Calculated properties

1. NiPt2 (space group I4/mmm, no. 139), (100) facet, 6.8 Å thin film: MACE-MPA-0 (machine-learned potential) surface energy γ 2.04 J/m^2
2. PbO2 (plumbic oxide) (space group Pnma, no. 62), (100) facet, 12.2 Å thin film: r2SCAN surface energy γ 0.64 J/m^2